Calculated properties

Task: estimate the r2SCAN result for one H atom captured by the Ti monovacancy in hexagonal titanium carbosilicide in P6_3/mmc (lowest-energy Ti site) (remark: not checked against measurements; the lone vacancy reconstructs, with one Si atom moved from its own site to a site of Ti).
Answer: log10 of the vacancies per host atom needed to trap half of the H (100 °C) -17.4, log10 of the vacancies per host atom needed to trap half of the H (400 °C) -9.6 and log10 of the vacancies per host atom needed to trap half of the H (800 °C) -6.0

Task: estimate the PBEsol result for randomly distributed substitutional Zn on Cu sites in cubic copper in Fm-3m (defect-to-lattice-site ratio 5.8:100).
Answer: density of states at the Fermi level 0.29 states/(eV atom)

Task: estimate the harmonic transition-state theory on RPBE//rev-vdW-DF2 result for CH3CH2I* → CH3CHI* + H* on Ir(111) already carrying 11.6 × 10¹⁴ F adatoms/cm² (slab cell with a surface area of 1.03 nm²).
Answer: log10 of the forward rate constant in s⁻¹ (200 °C) -0.5, log10 of the forward rate constant in s⁻¹ (300 °C) 1.7, log10 of the forward rate constant in s⁻¹ (400 °C) 3.2 and log10 of the backward rate constant in s⁻¹ (300 °C, per site at unit coverages) 7.2

Task: estimate the r2SCAN result for diffusion of interstitial platinum in cubic ruthenium monosilicide in Pm-3m (remark: not checked against measurements).
Answer: migration barrier (in all three dimensions) 0.56 eV, solution energy at the highest saddle (against bulk Pt) 8.38 eV, energy of the true interstitial above the lowest form, where it takes a host atom's site 0.32 eV and migration barrier as a true interstitial, never resting on a host atom's site 0.24 eV

Task: estimate the HSE06-D3(BJ)//r2SCAN+rVV10 result for the reaction O-H* + ZrCl4 → O-ZrCl3* + HCl (first ligand exchange) on OH-terminated amorphous InGaZnO4 (6.9 OH nm⁻²) (A_cell = 1.16 nm²) (remark: one patch of a glass that a learned potential made; other bonds change too).
Answer: theoretical gap of the thin slab with its surface states (at the transition state) 3.33 eV, theoretical gap of the thin slab with its surface states (after the step, with any gaseous product gone) 3.34 eV, highest occupied level of the slab (after the step, with any gaseous product gone, relative to vacuum) -7.90 eV and lowest unoccupied level of the slab (after the step, with any gaseous product gone, relative to vacuum) -4.57 eV

Q: What does r2SCAN+rVV10 on rev-vdW-DF2 geometries give for an ordered monolayer of the sulfonic acid C12H26O3S (R-SO3H → RSO3* + ½ H2, R = dodecyl) on adsorbate-free Ni(111) surface (areal density 3.85 nm⁻², 1-molecule supercell) (remark: this kind of calculation missed its lab check; such changes were mostly too negative)?
A: The change in work function on coating is -0.29 eV.

Q: What does LAK on r2SCAN geometries give for a Zn atom (with a share of the trapped electrons; neighbours O at 1.96, 2.00 and 2.17 Å; nearest metal Ga at 2.47 Å; 1.97 Å from the defect) at an O vacancy (charge 0; the missing O was bonded to 1 Ga and 3 Zn; nearest metals Ga at 1.4 Å, Zn at 2.0 Å, Zn at 2.4 Å, Zn at 2.5 Å and Ga at 3.4 Å) in amorphous Ga-Zn oxide (Ga:Zn = 1:2) (remark: such values missed their lab check; a learned potential made the glass; includes a lasting rearrangement of the glass)?
A: The quadrupole coupling C_Q of ⁶⁷Zn is 21.6 MHz and the field-gradient asymmetry η is 0.57.

Q: What does r2SCAN give for AgGaP2S6 monolayer, CuInP2S6 structure type (paraelectric reference structure, own optimized lattice constants) (remark: not checked against measurements; it has no polar well)?
A: The energy relative to the polar form is -0.02 meV per 10-atom cell.

Q: What does rev-vdW-DF2 give for surface-bound NO on the (100) facet of rhodium (slab cell with a surface area of 1.16 nm²) (remark: a forced packing, past saturation)?
A: The work function (14.6 per nm²) is 5.98 eV and the mean Bader charge per adsorbate (14.6 per nm²) is -0.31 e.

Task: estimate the HSE06 result for O vacancy with added F near the amorphous Al2O3/amorphous SiO2 interface (0.5 Å deep in a-SiO2, measured from interface 1) (remark: one site in one model; shallow levels aren't counted; includes a wider rearrangement of the stack).
Answer: stable charge with the Fermi level at the VBM of amorphous Al2O3 1 e and stable charge with the Fermi level at the CBM of amorphous Al2O3 -1 e

Q: What does r2SCAN+rVV10 give for the short-circuited Ir/o-Hf0.5Zr0.5O2/Ir heterostructure (polar Pca2_1 phase, all layers (111)-oriented) (6 cation planes thick, ordered alloy, fcc Ir strained to fit the film, abrupt single-domain model, polarization counted from cubic fluorite, polarized from bottom to top, with one O vacancy just under cation plane 3 from the bottom (by its place in the cubic fluorite), on a site that is threefold in the bulk, one per 45 Å², neutral cell) (remark: not checked against measurements)?
A: The number of electrons that the defect gives the bottom electrode's own atoms (Bader) is 0.57 and the number of electrons that the defect gives the top electrode's own atoms (Bader) is 0.19.

Task: estimate the PBEsol ΔSCF on r2SCAN+rVV10 geometries result for a surface Hf atom (bonded to 6 O, and to O of the adsorbate; 3.3 Å below the adsorbate-free surface's top heavy atom) beside intact adsorbed tBuOH on OH-terminated amorphous HfO2 (6.7 OH nm⁻²) (adsorbed at a surface density of 0.84 × 10¹⁴ per cm²) (remark: its lab check passed, but had no case like this; one small patch, and a learned potential made the glass; less sure for a transition metal in a compound).
Answer: core-level Hf 4f7/2 binding-energy shift (relative to the substrate's own line) 0.27 eV

Task: estimate the r2SCAN with half a core hole result for a random O atom in amorphous indium gallium zinc oxide with an atomic ratio of In:Ga:Zn = 1:1:2 (without defects) (remark: such values missed their lab check; a learned potential made the glass).
Answer: scatter (1σ) of the centroid of the O K-edge absorption (over 64 sites) 0.27 eV, centroid of the O K-edge absorption (over 528 to 548 eV, with 1 eV broadening, calibrated to ZnO's measured peak, mean over the 5 sites where it's bonded to 2 Ga and 1 Zn) 539.13 eV, centroid of the O K-edge absorption (over 528 to 548 eV, with 1 eV broadening, calibrated to ZnO's measured peak, mean over the 3 sites where it's bonded to 1 Ga and 3 Zn) 539.22 eV, centroid of the O K-edge absorption (over 528 to 548 eV, with 1 eV broadening, calibrated to ZnO's measured peak, mean over the 5 sites where it's bonded to 2 In, 1 Ga and 1 Zn) 538.86 eV and centroid of the O K-edge absorption (over 528 to 548 eV, with 1 eV broadening, calibrated to ZnO's measured peak, mean over the 6 sites where it's bonded to 2 In and 2 Zn) 538.71 eV

Task: estimate the RPBE on r2SCAN geometries result for dissolved Os in TiSi2 in Fddd (rich limits set by the pure elements or spontaneous vacancies, ignoring other compounds) (remark: not checked against measurements).
Answer: equilibrium activation energy of diffusion as an interstitial, from its most stable site (Ti-rich) 2.48 eV and equilibrium activation energy of diffusion as an interstitial, from its most stable site (Si-rich) 3.98 eV

Task: estimate the HISS result for the F-decorated V_S near the interface between amorphous HfO2 and monolayer WS2 (interface 1, 1.5 Å deep in the monolayer WS2) (remark: one site in one model; not checked against measurements).
Answer: passivation reaction energy (negative if exothermic) exchanging atoms with F2 molecules (Fermi level at mid-gap of monolayer WS2) -3.46 eV and passivation reaction energy (negative if exothermic) from HF, releasing 1/2 H2 (Fermi level at mid-gap of monolayer WS2) -0.42 eV

Q: What does HISS give for C in place of O with additional H near the interface of amorphous SiO2 atop amorphous InGaZnO4 in model 2 (3.7 Å deep in a-InGaZnO4, measured from interface 1) (remark: one site in one model; a metastable level in HSE06; the glass itself may hold the carrier; includes a wider rearrangement of the stack; the same calculation in HSE06 missed its lab check)?
A: The transition level above valence band of amorphous InGaZnO4 (+2/+1) is 2.65 eV and the transition level above valence band of amorphous InGaZnO4 (+1/0) is 3.08 eV.

Q: What does HSE06 give for a nitrogen atom occupying an oxygen lattice site complexed with a silicon atom occupying a hafnium lattice site in hafnium zirconate in Pc (polar orthorhombic phase, Hf and Zr in alternate (001) planes, charge 0, spin 1/2, on the O site with 2 Hf and 1 Zr at a mean 2.11 Å, about C1 symmetry, nucleus: Zr with 6 O at 2.11 to 2.31 Å and 1 N at 2.32 Å, 2.32 Å from the atom with the most spin) (remark: this charge is never the stable one; the isotropic part is numerically unsure by about 3 MHz; the isotropic part lacks core polarization)?
A: The principal ⁹¹Zr hyperfine value (smallest in size) is 13.3 MHz, the principal ⁹¹Zr hyperfine value (middle in size) is 13.7 MHz and the principal ⁹¹Zr hyperfine value (largest in size) is 15.0 MHz.

Q: What does RPBE on r2SCAN+rVV10 geometries give for a short-circuited CoSi2(001)/Hf0.5Zr0.5O2(001)/CoSi2(001) capacitor with a ferroelectric Pca2_1 film and Si-terminated electrodes (8 cation planes thick, ordered alloy, fluorite-type CoSi2 strained to fit the film, abrupt single-domain model, polarization counted from cubic fluorite, with 1/2 O removed and 1/2 F added for each outermost cation at its top interface, polarized toward the top interface) (remark: not checked against measurements; the electrode is strained by up to 5.1%)?
A: The shift of the top interface's electron barrier from the stoichiometric interface's is 0.32 eV.

Task: estimate the r2SCAN with HSE06 band edges result for a vanadium atom occupying a carbon lattice site in orthorhombic silicon carbodiimide nitride in Aea2 (remark: such peaks were too low in GaN; this method missed its lab check on levels).
Answer: emission peak if radiative (electron capture at charge +1) 2.42 eV

Task: estimate the r2SCAN on r2SCAN+rVV10 geometries result for the reaction Se-Se + CH3OH → Se-OCH3 + H-Se of one molecule with one Se-Se bond in vitreous GeSe2 (bond length 2.34 Å at one typical site, Se under attack bonded to 1 Se and 1 Ge, leaving Se to 1 Se and 1 Ge, inclined 98° to the bond) (remark: barely checked against measurements; a learned potential made the glass; other bonds change too; probably about 0.2 eV too low, to judge by coupled cluster on molecules).
Answer: activation barrier (from the molecule's lowest state beside the bond) 2.35 eV

Task: estimate the rev-vdW-DF2 result for a single Ti adatom on monolayer WS2 under 1.5% of biaxial tension (remark: the same calculation in r2SCAN+rVV10 missed its lab check on barriers; a closer site of lower spin may have been missed).
Answer: hopping diffusion barrier in the easiest direction 0.607 eV

Q: What does rev-vdW-DF2 give for AlH3Cl on Al/Cu-terminated η2-CuAl(001) (axis setting b < c < a)?
A: The net Bader charge on the adsorbate is -1.18 e, the work function change on adsorption (one adsorbate per 1.23 nm²) is 0.77 eV and the highest harmonic wavenumber of the adsorbate is 1564 cm-1.

Q: What does TASK give for interstitial oxygen near the interface between amorphous Al2O3 and the underlying amorphous In3GaZn2O8 (1.3 Å inside a-Al2O3 from interface 1, coordinated by 2 O (q = +2) or 3 Al (q = -2)) (remark: one site in one model; shallow levels aren't counted; includes a wider rearrangement of the stack; the defect moves or rebonds away from this site; its depth differs with its charge)?
A: The stable charge with the Fermi level at the VBM of amorphous In3GaZn2O8 is 1 e and the stable charge with the Fermi level at the CBM of amorphous In3GaZn2O8 is -2 e.

Task: estimate the rev-vdW-DF2 result for Al/Co-terminated CoAl(110) with one outermost Al atom replaced by Ir.
Answer: height of Ir above the clean surface's top atoms -0.09 Å, displacement of Ir from the lattice site 0.09 Å, distance from Ir to the nearest Co 2.46 Å, distance from Ir to the nearest Al 2.74 Å, Bader charge of Ir -0.99 e and largest displacement of a host atom 0.10 Å

Q: What does r2SCAN-D4//ωB97X-D3(BJ) give for the gas-phase dissociation SeH(hmds) → Se(hmds) + H (hmds: bis(trimethylsilyl)amido) (remark: not checked against measurements)?
A: The bond dissociation energy at 0 K is 2.73 eV.

Task: estimate the HSE06 ΔSCF on r2SCAN geometries result for In on Zn's site next to Na on Zn's site in wurtzite ZnO in P63mc (charge 0, atom: O with 2 Zn at 1.95 Å, 1 In at 2.02 Å and 1 Na at 2.21 Å, 2.0 Å from the defect) (remark: such values missed their lab check).
Answer: core-level O 1s binding-energy shift (relative to the perfect crystal) -0.08 eV

Task: estimate the RPBE//rev-vdW-DF2 result for the reaction Pt(CH3)2(cod)* + O* → Pt(CH3)2* + cyclo[CH(O)CH2CH2CHCHCH2CH2CH]* on Pt(111) (cod: 1,5-cyclooctadiene) (remark: only an estimate, as no saddle converged).
Answer: activation barrier from the separately adsorbed reactants 1.25 eV

Q: What does HSE06 on r2SCAN+rVV10 geometries give for AlN:Ca,Si (16.7 and 16.7 cat%, respectively), layered hexagonal structure with the layers fixed flat (wz (0001) in-plane lattice, ε_∥ = +3%, 1 SQS, Al32Ca8Si8N48) (remark: not checked against measurements)?
A: The energy relative to the wurtzite film is 313.9 meV per formula unit.

Task: estimate the r2SCAN result for a vanadium atom occupying an aluminum lattice site in alpha-aluminum(III) oxide (spin-polarized, total moment 1 μB at charge state +1 and 2 μB at charge state 0) (remark: this method missed its lab check).
Answer: transition level above valence band (+1/0) 2.24 eV and transition level below conduction band (+1/0) 4.91 eV

Task: estimate the r2SCAN+rVV10 result for the ligand transfer F* + B(CH3)3 → CH3* + BF(CH3)2, which hands CH3 to a top Al atom (originally bonded to 5 F) on amorphous AlF3 (1.39 nm² cell) (remark: one site of one small amorphous model).
Answer: C-Al distance at the transition state (a bond that the reaction forms) 2.00 Å, B-F distance at the transition state (a bond that the reaction forms) 1.46 Å, B-C distance at the transition state (a bond that the reaction breaks) 2.30 Å, F-Al distance at the transition state (a bond that the reaction breaks) 1.91 Å and lower bound on the transition state's imaginary frequency 167 cm-1

Task: estimate the r2SCAN+rVV10//rev-vdW-DF2 result for the reaction Mo(C6H6)2* → Mo(C6H6)* + C6H6* on Si-terminated Mo5Si3(110) (remark: this method puts whole depositions too far uphill).
Answer: reaction energy (each species adsorbed separately) -2.44 eV

Q: What does ωB97X-D3(BJ) give for the insertion reaction RhH(CO)4 + SiHCl → Rh(SiH2Cl)(CO)4 in the gas phase?
A: The activation entropy at 298 K and 1 bar (from separated reactants, singlet path) is -160.0 J/(mol K) and the zero-point contribution to the activation enthalpy (from separated reactants, singlet path) is 1.6 kJ/mol.